DFT results

Ag2In2SeTe3 (C2, No. 5), under biaxial strain of +2.4% in the (001) plane, other dimensions fixed by DFT (PBEsol) → average nearest-neighbor distance 2.713 Å, shortest bond length from Te to its first coordination sphere 2.776 Å, distance from Te to its farthest first-shell neighbor 2.840 Å
MnCoPdPt (Pmm2, No. 25), same cell size and shape as MnCoPdNi by DFT (PBE) → average nearest-neighbor distance 2.598 Å, average Pt-site bond length (12 nearest neighbors) 2.626 Å
BaSrZr2O6 (Amm2, No. 38), under biaxial strain of +3% in the (100) plane, other dimensions fixed by DFT (PBEsol) → average nearest-neighbor distance 2.200 Å, shortest bond length from O to its first coordination sphere 2.070 Å, distance from O to its farthest first-shell neighbor 2.222 Å
PbS, free-standing 2D crystal by DFT-LDA → average nearest-neighbor distance 2.643 Å, vertical height h between the lowest and highest atoms 2.818 Å, lattice constant a 4.121 Å, average Pb-site bond length (5 nearest neighbors) 2.864 Å
Ga3Ni3P4Cl4 (Imm2, No. 44), same cell size and shape as Fe3Ni3P4Cl4 by DFT (PBE) → average nearest-neighbor distance 2.227 Å, mean first-shell distance ⟨R⟩ for the Ga site 2.382 Å
HfSn2SSe5, free-standing 2D crystal, biaxial strain ε_∥ = +0.75% by DFT (PBEsol) → average nearest-neighbor distance 2.646 Å, vertical height h between the lowest and highest atoms 3.256 Å, shortest bond length from S to its first coordination sphere 2.507 Å, distance from S to its farthest first-shell neighbor 2.726 Å
SrSnO3 (P3m1, No. 156), same cell size and shape as SrCeO3 by DFT (PBE) → average nearest-neighbor distance 2.272 Å, average Sn-site bond length (7 nearest neighbors) 2.366 Å
As3Sb (Pm, No. 6), uniaxially strained by +1.6% along [001], zero transverse strain by DFT (PBEsol) → average nearest-neighbor distance 2.586 Å, shortest bond length from Sb to its first coordination sphere 2.721 Å, distance from Sb to its farthest first-shell neighbor 3.097 Å
Cs2FeGaS4 (C2, No. 5), under biaxial strain of +3% in the (001) plane, other dimensions fixed by DFT-LDA → average nearest-neighbor distance 2.567 Å, shortest bond length from S to its first coordination sphere 2.237 Å, distance from S to its farthest first-shell neighbor 2.271 Å
NiAu (R-3m), -3% biaxial strain in the (0001) plane, other dimensions held by DFT (PBE) → average nearest-neighbor distance 2.660 Å, shortest bond length from Ni to its first coordination sphere 2.660 Å, distance from Ni to its farthest first-shell neighbor 2.725 Å
Hf2ZrNbSe8 (P-3m1, No. 164), same cell size and shape as Hf2ZrNbS8 by PBE+D3(BJ) → average nearest-neighbor distance 2.617 Å, average Se-site bond length (3 nearest neighbors) 2.618 Å
TaNbCo6 (P4/mmm, No. 123), +1.5% [110]/[001] shear strain by DFT (PBE) → average nearest-neighbor distance 2.553 Å, shortest bond length from Co to its first coordination sphere 2.552 Å, distance from Co to its farthest first-shell neighbor 2.583 Å
PbCl2, free-standing 2D crystal by DFT (PBEsol) → average nearest-neighbor distance 2.895 Å, vertical height h between the lowest and highest atoms 2.981 Å, lattice constant a 4.298 Å, average Cl-site bond length (3 nearest neighbors) 2.895 Å
VMoO5 (P4/n), +3.6% shear strain between [001] and [110] by r2SCAN meta-GGA → average nearest-neighbor distance 1.724 Å, shortest bond length from Mo to its first coordination sphere 1.768 Å, distance from Mo to its farthest first-shell neighbor 1.769 Å
WMo2N3 (C2/m, No. 12), under biaxial strain of +3% in the (001) plane, other dimensions fixed by DFT (PBEsol) → average nearest-neighbor distance 2.190 Å, shortest bond length from W to its first coordination sphere 2.180 Å, distance from W to its farthest first-shell neighbor 2.197 Å
CdMg3O4, free-standing 2D crystal by DFT (PBEsol) → average nearest-neighbor distance 1.992 Å, vertical height h between the lowest and highest atoms 1.101 Å, lattice constant a 4.061 Å, b-axis length 7.777 Å, average Mg-site bond length (4 nearest neighbors) 2.023 Å
BaSc2Zr (P-6m2, No. 187), same cell size and shape as BaY2Zr by DFT (PBEsol) → average nearest-neighbor distance 3.259 Å, average Sc-site bond length (12 nearest neighbors) 3.565 Å
TaNbCN (P3m1, No. 156), uniaxially strained by +1.5% along [0001], zero transverse strain by DFT (PBEsol) → average nearest-neighbor distance 2.047 Å, shortest bond length from C to its first coordination sphere 2.043 Å, distance from C to its farthest first-shell neighbor 2.089 Å
Hg4CBr4 (I4/mmm, No. 139), same cell size and shape as Cd4CBr4 by DFT (PBE) → average nearest-neighbor distance 2.696 Å, mean first-shell distance ⟨R⟩ for the Hg site 2.455 Å
cinnabar HgTe (P3121), on the lattice of CdTe by DFT (PBEsol) → average nearest-neighbor distance 2.745 Å, average Hg-site bond length (4 nearest neighbors) 2.930 Å
Sn2NBr, free-standing 2D crystal by DFT (PBEsol) → average nearest-neighbor distance 2.367 Å, vertical height h between the lowest and highest atoms 8.471 Å, lattice constant a 3.620 Å, b-axis length 4.614 Å, mean first-shell distance ⟨R⟩ for the Sn site 2.232 Å
HfSiO4 (F-43m), on the lattice of GeSiO4 by DFT (PBE) (remark: doubtful) → average nearest-neighbor distance 1.578 Å
Pb2ZrTiO6 (I4/m, No. 87), under biaxial strain of +2% in the (110) plane, other dimensions fixed by DFT (PBEsol) → average nearest-neighbor distance 2.129 Å, shortest bond length from O to its first coordination sphere 1.957 Å, distance from O to its farthest first-shell neighbor 2.127 Å
ZrTaSi2 (Pmm2, No. 25), same cell size and shape as TiTaSi2 by DFT (PBEsol) → average nearest-neighbor distance 2.577 Å, average Zr-site bond length (12 nearest neighbors) 2.785 Å
PdAu (Pm-3m, No. 221), same cell size and shape as PdCu by DFT (PBEsol) → average nearest-neighbor distance 2.565 Å, average Au-site bond length (8 nearest neighbors) 2.565 Å
InTeI (P2_1/c, No. 14), same cell size and shape as AuTeI by r2SCAN+D3(BJ) → average nearest-neighbor distance 2.833 Å, average In-site bond length (4 nearest neighbors) 2.846 Å
GeSi3O8 (Immm), -4.5% uniaxial strain along [010], other dimensions held by DFT (PBEsol) → average nearest-neighbor distance 1.751 Å, shortest bond length from Si to its first coordination sphere 1.718 Å, distance from Si to its farthest first-shell neighbor 1.857 Å
Pb3Zr2Se7 (I4/mmm), on the lattice of Pb3Zr2S7 by DFT (PBEsol) → average nearest-neighbor distance 2.641 Å, average Se-site bond length (2 nearest neighbors) 2.613 Å
YBiCr2O6 (R3, No. 146), under biaxial strain of +3.6% in the (0001) plane, other dimensions fixed by DFT (PBE) → average nearest-neighbor distance 2.124 Å, shortest bond length from Cr to its first coordination sphere 2.032 Å, distance from Cr to its farthest first-shell neighbor 2.201 Å
SiSn (Cm, No. 8), under biaxial strain of +3% in the (001) plane, other dimensions fixed by DFT (PBEsol) → average nearest-neighbor distance 2.696 Å, shortest bond length from Si to its first coordination sphere 2.489 Å, distance from Si to its farthest first-shell neighbor 3.355 Å
RbI, free-standing 2D crystal by DFT (PBEsol) → average nearest-neighbor distance 3.602 Å, vertical height h between the lowest and highest atoms 3.722 Å, lattice constant a 5.092 Å, average Rb-site bond length (5 nearest neighbors) 3.605 Å
Nb4WSi5 (R-3m, No. 166), same cell size and shape as Hf4WSi5 by r2SCAN meta-GGA → average nearest-neighbor distance 2.613 Å, average Nb-site bond length (6 nearest neighbors) 2.655 Å